Simulation summary

## C28H10F8Se4 in P21/c
r²SCAN+D3(BJ)+SOC results
remark: doubtful
hole mass (harmonic mean over directions): 2.041 m_e